First-principles data

crystal & case & theory & remark & bond length d(Ti-N) [Å] & distance from Ti to the nearest surface Cu atom [Å] & maximum Ti–Cu bond distance to the substrate [Å] & vertical offset Δz from the highest non-H atom of the pre-adsorption surface [Å] \\
\hline
Cu(111) (clean surface) & Ti atom (in C6H18N3Ti; bonded to 3 N, and to 3 Cu of the surface) of the adsorbed product of the step Ti(NMe2)4 → Ti(NMe2)3* + NMe2*, coverage 1.14 per nm² & r²SCAN+rVV10 & the product may have lower forms & 1.90 & 2.70 & 3.30 & 2.6 \\